Simulation summary

Task: estimate the PET-OMAD-S (machine-learned potential) result for Ta2NbRu (P4/mmm, tetragonal) (biaxial ε∥ = -1.5%, (100) plane).
Answer: volume 16.1 Å³ per atom

Q: What does HSE06+D3(BJ) give for ZnPbBr4 (P2/m)?
A: The volume is 29.0 Å³ per atom.

Task: estimate the DFT-PBEsol result for Hg3CdS2Se2 (Cmm2, orthorhombic).
Answer: volume 26.9 Å³ per atom

Q: What does DFT (r2SCAN) give for BaSr2Si6 (R-3, rhombohedral)?
A: The volume is 24.2 Å³ per atom.

Task: estimate the DFT-PBEsol result for BaHfN2 (P4/nmm).
Answer: volume 17.5 Å³ per atom

Task: estimate the BLYP result for Ba2TiSnO6 (Fm-3m, cubic) (pressurized to 1.5 GPa).
Answer: volume 14.3 Å³ per atom

Q: What does DFT (r2SCAN) give for TiNb2Ni3 (P4/mmm, tetragonal)?
A: The volume is 13.7 Å³ per atom.

Task: estimate the DFT (r2SCAN) result for In3GaAsPSb2 (Cm, monoclinic).
Answer: volume 29.4 Å³ per atom